Simulation summary

We ran r2SCAN+rVV10 on NaSr3Br7 (space group Cmcm) and found that its theoretical E_gap is 4.3 eV.
We ran HSE06 on SrPdGeO5 (space group C2/c) and found that its theoretical E_gap is 1.4 eV.
We ran HSE06 on K6CaCl8 (space group Fm-3m) and found that its theoretical E_gap is 6.7 eV.
When Rb2NaCeCl6 (space group Fm-3m) is calculated with HSE06, the theoretical E_gap is 4.7 eV.
When CuAl (space group C2/m) is calculated with r2SCAN, the theoretical E_gap is 0.0 eV. Measurements on CuAl (body-centered orthorhombic) find a band gap of 0 eV (metallic, no gap).
When UGeSe (space group I4/mmm) is calculated with r2SCAN, the theoretical E_gap is 0.0 eV.
When C11H10N2O6 (space group P-1) is calculated with HSE06, the theoretical E_gap is 3.4 eV.
When Rb2TeSe4 (space group C2/m) is calculated with HSE06, the theoretical E_gap is 1.7 eV.
When Mg3Zr2Ga3 (space group Pmmm) is calculated with r2SCAN, the theoretical E_gap is 0.0 eV.
We ran HSE06 on Ta2NbO6 (space group P42/mnm) and found that its theoretical E_gap is 1.1 eV.
When V2Ni6Rh (space group C2/m) is calculated with r2SCAN, the theoretical E_gap is 0.0 eV.
We ran HSE06 on HgCd3Br8 (space group R-3m) and found that its theoretical E_gap is 2.9 eV.
When BiMn2SnO6 (space group P1) is calculated with HSE06, the theoretical E_gap is 2.6 eV.
We ran HSE06 on Cu3Mg2SbO6 (space group R-3c) and found that its theoretical E_gap is 2.5 eV.
We ran HSE06 on CsRbCd2F6 (space group P4/mmm) and found that its theoretical E_gap is 5.3 eV.
When Ca3Cu2Ge3 (space group Cmcm) is calculated with r2SCAN, the theoretical E_gap is 0.0 eV.